Simulation summary

Task: estimate the DFT-r2SCAN result for Nd3IrO7 [Pm].
Answer: average atomic basin volume of neodymium from Bader analysis 16.4 Å3, average atomic basin volume of iridium from Bader analysis 11.5 Å3 and average atomic basin volume of oxygen from Bader analysis 13.5 Å3

Q: What does DFT-r2SCAN give for ZrNiAu [I4mm]?
A: The average atomic basin volume of zirconium from Bader analysis is 13.0 Å3, the average atomic basin volume of nickel from Bader analysis is 15.0 Å3 and the average atomic basin volume of gold from Bader analysis is 21.6 Å3.

Task: estimate the DFT-r2SCAN result for NbTa$_3$Ti [C2/m].
Answer: average atomic basin volume of titanium from Bader analysis 11.4 Å3, average atomic basin volume of tantalum from Bader analysis 20.0 Å3 and average atomic basin volume of niobium from Bader analysis 17.9 Å3

Task: estimate the DFT-r2SCAN result for HfSc [R-3m].
Answer: average atomic basin volume of scandium from Bader analysis 18.1 Å3 and average atomic basin volume of hafnium from Bader analysis 27.3 Å3

Task: estimate the DFT-r2SCAN result for Ir$_8$MgSr$_3$ [R3m].
Answer: average atomic basin volume of strontium from Bader analysis 15.5 Å3, average atomic basin volume of magnesium from Bader analysis 6.3 Å3 and average atomic basin volume of iridium from Bader analysis 21.0 Å3

Task: estimate the r2SCAN+U result for Br$_4$Cl$_2$Cs$_2$Pu [C2/m].
Answer: average atomic basin volume of cesium from Bader analysis 39.9 Å3, average atomic basin volume of plutonium from Bader analysis 18.7 Å3, average atomic basin volume of bromine from Bader analysis 40.3 Å3 and average atomic basin volume of chlorine from Bader analysis 34.8 Å3

Q: What does DFT-r2SCAN give for Ba$_3$Pt$_4$Zn$_4$ [I-43m]?
A: The average atomic basin volume of barium from Bader analysis is 25.8 Å3, the average atomic basin volume of platinum from Bader analysis is 29.6 Å3 and the average atomic basin volume of zinc from Bader analysis is 14.0 Å3.

Task: estimate the DFT-r2SCAN result for AuPdRhSn [F-43m].
Answer: average atomic basin volume of rhodium from Bader analysis 16.4 Å3, average atomic basin volume of palladium from Bader analysis 15.9 Å3, average atomic basin volume of gold from Bader analysis 17.7 Å3 and average atomic basin volume of tin from Bader analysis 15.7 Å3

Task: estimate the DFT-r2SCAN result for Ti3Si [Pm-3m].
Answer: average atomic basin volume of titanium from Bader analysis 12.9 Å3 and average atomic basin volume of silicon from Bader analysis 23.5 Å3

Q: What does DFT-r2SCAN give for GeO$_5$RuSr [C2/c]?
A: The average atomic basin volume of strontium from Bader analysis is 16.2 Å3, the average atomic basin volume of germanium from Bader analysis is 7.9 Å3, the average atomic basin volume of ruthenium from Bader analysis is 10.9 Å3 and the average atomic basin volume of oxygen from Bader analysis is 13.6 Å3.

Task: estimate the DFT-r2SCAN result for Ag$_8$BaIn$_4$ [I4/mmm].
Answer: average atomic basin volume of barium from Bader analysis 26.2 Å3, average atomic basin volume of silver from Bader analysis 21.3 Å3 and average atomic basin volume of indium from Bader analysis 20.6 Å3

Task: estimate the DFT-r2SCAN result for OPuSe [P4/nmm].
Answer: average atomic basin volume of plutonium from Bader analysis 16.9 Å3, average atomic basin volume of oxygen from Bader analysis 10.8 Å3 and average atomic basin volume of selenium from Bader analysis 25.1 Å3

Task: estimate the DFT-r2SCAN result for Bi$_2$Mn$_3$Se$_2$ [C2/m].
Answer: average atomic basin volume of manganese from Bader analysis 13.7 Å3, average atomic basin volume of bismuth from Bader analysis 33.1 Å3 and average atomic basin volume of selenium from Bader analysis 28.6 Å3

Q: What does DFT-r2SCAN give for Ag$_2$Be$_2$F$_7$ [C2/m]?
A: The average atomic basin volume of silver from Bader analysis is 18.1 Å3, the average atomic basin volume of beryllium from Bader analysis is 1.3 Å3 and the average atomic basin volume of fluorine from Bader analysis is 14.5 Å3.

Q: What does DFT-r2SCAN give for Ba2Ag2Zn15 [R-3m]?
A: The average atomic basin volume of barium from Bader analysis is 24.9 Å3, the average atomic basin volume of silver from Bader analysis is 19.0 Å3 and the average atomic basin volume of zinc from Bader analysis is 16.7 Å3.

Task: estimate the DFT-r2SCAN result for Bi$_5$Ti$_{10}$V [I422].
Answer: average atomic basin volume of titanium from Bader analysis 14.0 Å3, average atomic basin volume of vanadium from Bader analysis 18.3 Å3 and average atomic basin volume of bismuth from Bader analysis 30.6 Å3

Q: What does DFT-r2SCAN give for Ir$_3$RhY$_2$ [R-3m]?
A: The average atomic basin volume of yttrium from Bader analysis is 14.1 Å3, the average atomic basin volume of rhodium from Bader analysis is 17.8 Å3 and the average atomic basin volume of iridium from Bader analysis is 20.2 Å3.

Task: estimate the DFT-r2SCAN result for LaSc$_{2}$Mg [P4mm].
Answer: average atomic basin volume of lanthanum from Bader analysis 34.0 Å3, average atomic basin volume of scandium from Bader analysis 22.9 Å3 and average atomic basin volume of magnesium from Bader analysis 27.6 Å3

Task: estimate the DFT-r2SCAN result for Au$_5$Cu$_6$Ge [Immm].
Answer: average atomic basin volume of copper from Bader analysis 11.0 Å3, average atomic basin volume of gold from Bader analysis 18.3 Å3 and average atomic basin volume of germanium from Bader analysis 14.9 Å3

Q: What does DFT-r2SCAN give for La$_2$MnS$_5$Y [Cmc2$_1$]?
A: The average atomic basin volume of lanthanum from Bader analysis is 21.4 Å3, the average atomic basin volume of yttrium from Bader analysis is 14.3 Å3, the average atomic basin volume of manganese from Bader analysis is 12.6 Å3 and the average atomic basin volume of sulfur from Bader analysis is 26.8 Å3.

Task: estimate the r2SCAN+U result for In3NpBr7 [Cm].
Answer: average atomic basin volume of indium from Bader analysis 32.5 Å3, average atomic basin volume of neptunium from Bader analysis 20.1 Å3 and average atomic basin volume of bromine from Bader analysis 38.6 Å3

Task: estimate the DFT-r2SCAN result for K2Au(IO3)5 [Cmc21].
Answer: average atomic basin volume of potassium from Bader analysis 20.3 Å3, average atomic basin volume of gold from Bader analysis 19.9 Å3, average atomic basin volume of iodine from Bader analysis 16.3 Å3 and average atomic basin volume of oxygen from Bader analysis 16.5 Å3

Q: What does DFT-r2SCAN give for CaMg2In [F-43m]?
A: The average atomic basin volume of calcium from Bader analysis is 15.4 Å3, the average atomic basin volume of magnesium from Bader analysis is 17.3 Å3 and the average atomic basin volume of indium from Bader analysis is 49.4 Å3.

Task: estimate the DFT-r2SCAN result for BaCdGe [P63/mmc].
Answer: average atomic basin volume of barium from Bader analysis 29.4 Å3, average atomic basin volume of cadmium from Bader analysis 27.6 Å3 and average atomic basin volume of germanium from Bader analysis 34.8 Å3

Q: What does DFT-r2SCAN give for HfS$_5$Sr$_2$Zn [Cmc2$_1$]?
A: The average atomic basin volume of strontium from Bader analysis is 18.5 Å3, the average atomic basin volume of zinc from Bader analysis is 12.9 Å3, the average atomic basin volume of hafnium from Bader analysis is 12.5 Å3 and the average atomic basin volume of sulfur from Bader analysis is 28.6 Å3.

Task: estimate the DFT-r2SCAN result for MnSe$_3$TlV [Cmcm].
Answer: average atomic basin volume of thallium from Bader analysis 29.1 Å3, average atomic basin volume of manganese from Bader analysis 12.6 Å3, average atomic basin volume of vanadium from Bader analysis 11.3 Å3 and average atomic basin volume of selenium from Bader analysis 29.3 Å3

Q: What does DFT-r2SCAN give for LaW2Ge2C [P4/mmm]?
A: The average atomic basin volume of lanthanum from Bader analysis is 20.6 Å3, the average atomic basin volume of tungsten from Bader analysis is 15.8 Å3, the average atomic basin volume of germanium from Bader analysis is 19.2 Å3 and the average atomic basin volume of carbon from Bader analysis is 11.4 Å3.

Task: estimate the r2SCAN+rVV10 result for Tl5Hg2I4Br5 [I4/mcm].
Answer: average atomic basin volume of thallium from Bader analysis 30.4 Å3, average atomic basin volume of mercury from Bader analysis 25.2 Å3, average atomic basin volume of iodine from Bader analysis 45.7 Å3 and average atomic basin volume of bromine from Bader analysis 33.2 Å3

Task: estimate the DFT-r2SCAN result for La3SiO2N3 [Fmm2].
Answer: average atomic basin volume of lanthanum from Bader analysis 18.0 Å3, average atomic basin volume of silicon from Bader analysis 3.2 Å3, average atomic basin volume of oxygen from Bader analysis 13.1 Å3 and average atomic basin volume of nitrogen from Bader analysis 15.1 Å3

Q: What does DFT-r2SCAN give for Pd$_3$Sr$_3$Zn$_2$ [Cmcm]?
A: The average atomic basin volume of strontium from Bader analysis is 20.3 Å3, the average atomic basin volume of palladium from Bader analysis is 29.9 Å3 and the average atomic basin volume of zinc from Bader analysis is 19.4 Å3.

Q: What does DFT-r2SCAN give for Cu$_3$Ni$_2$Sc [P6/mmm]?
A: The average atomic basin volume of scandium from Bader analysis is 11.2 Å3, the average atomic basin volume of nickel from Bader analysis is 13.5 Å3 and the average atomic basin volume of copper from Bader analysis is 13.5 Å3.

Task: estimate the r2SCAN+rVV10 result for C$_{16}$H$_{17}$F$_3$N$_2$O$_2$ [P-1].
Answer: average atomic basin volume of carbon from Bader analysis 9.0 Å3, average atomic basin volume of hydrogen from Bader analysis 6.5 Å3, average atomic basin volume of oxygen from Bader analysis 16.0 Å3, average atomic basin volume of nitrogen from Bader analysis 12.0 Å3 and average atomic basin volume of fluorine from Bader analysis 14.9 Å3